Calculated properties

Formula & Space group & Theory & Remark & Calculated band gap [eV] & observed \\
\hline
monoclinic C₄H₁₄ClErO₉ & C2/c & DFT-HSE06 & 4f levels left out & 7.0 & - \\
tetragonal CsGe & I4₁/acd & DFT-HSE06 & - & 1.5 & - \\
quasi-skutterudite Ca₃Co₄Sn₁₃ & - & DFT-r2SCAN & - & 0.0 & band gap 0 eV (Pr3Rh2Sn13 type, cP40, a metal, no gap) \\
LiMo2SbO8 & C2/c & DFT-HSE06 & - & 2.8 & - \\
hexagonal Pd₆GaSb₂ & P6̄2m & DFT-r2SCAN & - & 0.0 & - \\
orthorhombic CaNiVO(PO₄)₂ & Pnma & DFT-HSE06 & - & 3.5 & - \\
rhombohedral K₄Pu₃HfS₈ & R3̄m & r²SCAN+rVV10 & - & 0.0 & - \\
trigonal Cm₂GeCl₂ & P3̄m1 & DFT-HSE06 & - & 0.5 & - \\